Computed values

DFT (PBEsol) run on tetragonal Al₃Ru₂ [I4/mmm], -4.5% biaxial (110) strain at constant perpendicular cell length finished: softest optical mode frequency at q = 0 (negative if unstable) = 151.3 cm⁻¹
hybrid DFT (HSE06) run on monoclinic Ag₂SCl₆ [C2/m] finished: softest optical mode frequency at q = 0 (negative if unstable) = -36.60 cm⁻¹
DFT (PBEsol) run on tetragonal PtZnScMg [P4mm] finished: softest optical mode frequency at q = 0 (negative if unstable) = 96.96 cm⁻¹
DFT (PBEsol) run on Na2Ga2OSe3 [C2] finished: softest optical mode frequency at q = 0 (negative if unstable) = 60.21 cm⁻¹, one-third of the trace of the high-frequency dielectric tensor = 5.332, zero-frequency electronic refractive index (directional average) = 2.309
DFT (PBEsol) run on tetragonal ZnRh₂Hf [P4/mmm] finished: softest optical mode frequency at q = 0 (negative if unstable) = 133.0 cm⁻¹, phonon resistivity ρph perpendicular to c at room temperature = 13.20 micro-ohm cm, phonon-limited resistivity along the c axis at room temperature = 9.803 micro-ohm cm, e-ph coupling constant = 0.089, electron mean free path λ (300 K) = 33.79 nm
DFT (r2SCAN) run on hexagonal BiNaK₂ [P6₃/mmc], (0001) plane strained biaxially by -2% finished: softest optical mode frequency at q = 0 (negative if unstable) = 32.75 cm⁻¹
hybrid DFT (HSE06) run on V2Al [Cmcm], at 9 GPa finished: softest optical mode frequency at q = 0 (negative if unstable) = -54.54 cm⁻¹
DFT (r2SCAN) run on orthorhombic BiPO₄ [Cmcm], at p = 6 GPa finished: softest optical mode frequency at q = 0 (negative if unstable) = -30.78 cm⁻¹, one-third of the trace of the high-frequency dielectric tensor = 4.024, zero-frequency electronic refractive index (directional average) = 2.006
DFT (PBEsol) run on La3Y3Bi3Te2Se [Cm], at 4 GPa finished: softest optical mode frequency at q = 0 (negative if unstable) = 46.42 cm⁻¹
PET-MAD-S 1.6+D3(BJ) (machine-learned potential) run on cubic NO₂ [Im3̄] finished: softest optical mode frequency at q = 0 (negative if unstable) = 49.63 cm⁻¹
DFT (r2SCAN) run on Al2PSb [Pmc21], -1% biaxial strain in the (001) plane finished: softest optical mode frequency at q = 0 (negative if unstable) = 57.19 cm⁻¹, average lattice thermal conductivity at room temperature = 33.57 W m-1 K-1, isotropic average of the lattice thermal conductivity tensor at room temperature in the absence of isotopic disorder = 34.12 W m-1 K-1
DFT (r2SCAN) run on InGa3PSb3 [Pmm2] finished: softest optical mode frequency at q = 0 (negative if unstable) = 40.50 cm⁻¹